Calculated properties

hybrid DFT (HSE06) gives monoclinic Ca2Ti6O11N2 (Cm, monoclinic) a calculated band gap of 3.37 eV.